Calculated properties

Crystal  Symmetry  Case  measured  Functional  Remark  Result
Al2CTe  I-42d  -  -  HSE06 hybrid DFT  -  theoretical Eg (direct) 1.40 eV; bandgap calculated with spin–orbit coupling (SOC) 1.27 eV
Sc2SnP  R-3m  -  -  r2SCAN meta-GGA  -  net magnetic moment μ 0.00 μB/atom
rock-salt SnAs  Fm-3m  (100) surface  -  r2SCAN+rVV10  -  E_vac − EF 4.30 eV
tetragonal VMo4Si3(100) surface  I4/mcm, #140  -  -  r2SCAN meta-GGA  -  surface energy σ 2.49 J/m2
tetragonal ordered Mg0.2Cd0.8O  I4/m, #87  V_O^{×}, under oxygen-rich conditions  -  r2SCAN meta-GGA  -  E_form 2.68 eV
Ti15VO24  P1  -  -  r2SCAN+U  -  mean atomic volume 10.8 Å³ per atom
Cu16Mg8RhGe7Te32  I-42m  (101) surface  -  r2SCAN+rVV10  -  surface energy σ 0.54 J/m2
tetragonal ScNi4P3  P4/mmm, #123  -  -  r2SCAN meta-GGA  -  mean atomic volume 12.4 Å³ per atom
cubic ordered Mg0.25Hg0.75S  P-43m, #215  -  -  r2SCAN+rVV10  -  G-modulus 14 GPa; Young's modulus E 40 GPa
tetragonal MnPt(101) surface  P4/mmm, #123  -  -  RPA, on RPBE's structures  -  E_ads(H) from the RPA -0.42 eV
monoclinic Cr2Ta3O12  P2/c, #13  -  -  r2SCAN meta-GGA  -  mean atomic volume 15.9 Å³ per atom
orthorhombic Bi2S3  Pnma, #62  -  band gap 1.3 eV (298 K)  HSE06+D3  -  theoretical bandgap 1.86 eV
rhombohedral YHfN2  R-3m, #166  Ne_i  -  r2SCAN meta-GGA  -  Ne–host binding energy for a single guest atom -6.11 eV; volume change on inserting one Ne atom 12.3 Å3; change in the cell's net magnetic moment due to a single neon interstitial 0.00 Bohr magnetons
cubic CoAl2  Fm-3m, #225  -  -  r2SCAN meta-GGA  -  crystallographic density Dx 4.25 g/cm3; formation energy with respect to competing phases 253 meV/atom; atomisation energy per atom 4.15 eV atom⁻¹; N(EF) 0.62 per eV per atom
K7Al2Sb5  P21/m  -  -  HSE06 hybrid DFT  -  theoretical Eg (direct) 1.37 eV
hexagonal Er2FeOs3  P63/mmc, #194  -  -  r2SCAN meta-GGA  4f moments left out  maximum atomic magnetic moment μ_max 2.81 Bohr magnetons; saturation magnetisation μ_0M_s 0.25 T; modulus of the electron spin polarization P(EF) 39 %; energy gain of the FM state over the most stable alternative spin configuration 4 meV per magnetic atom
orthorhombic Ga2Te3  Imm2, #44  -  -  r2SCAN meta-GGA  -  mean atomic volume 32.3 Å³ per atom
rhombohedral LuScO2(11-23) surface  R-3m, #166  -  -  r2SCAN+rVV10  -  surface energy σ 1.43 J/m2
monoclinic Sc3Zr2N4  C2/m, #12  -  -  r2SCAN meta-GGA  -  G-modulus 126 GPa; Young's modulus E 307 GPa
tetragonal Sc2NpO6  P42/mnm, #136  -  -  r2SCAN meta-GGA  -  A({001})/A_total from the Wulff construction 1.3 %
TiNb5C4  C2/m  neutral C vacancy  -  r2SCAN meta-GGA  -  total magnetic moment change ΔM upon vacancy formation 0.00 Bohr magnetons
RbAg6Te2  P4/mmm  -  -  r2SCAN+rVV10  -  mean atomic volume 24.3 Å³ per atom
orthorhombic La3ZnSi3(001) surface  Cmcm, #63  -  -  r2SCAN meta-GGA  -  r2SCAN molecular adsorption energy of CH4 -0.18 eV
NbNi4Rh  Cm  (310) surface, slab: large  -  RPBE  -  energy of hydrogen adsorption with the revised Perdew–Burke–Ernzerhof (RPBE) functional -0.56 eV; energy of sulfur adsorption with the revised Perdew–Burke–Ernzerhof (RPBE) functional -2.15 eV; hydrogen adsorption energy minus sulfur adsorption energy calculated with the RPBE functional 1.59 eV